First-principles data

Q: What does r2SCAN give for Ba2LuHfHO5 (space group P4/mmm)?
A: The crystal density is 7.84 g/cm³, the formation energy with respect to competing phases is 25 meV atom⁻¹ and the atomisation energy per atom is 6.28 eV atom⁻¹.

Q: What does r²SCAN+rVV10 give for Pt$_6$CuPb (space group Fm-3m)?
A: The crystal density is 19.12 g/cm³, the atomisation energy per atom is 5.57 eV atom⁻¹ and the Fermi-level density of states is 0.846 per eV per atom.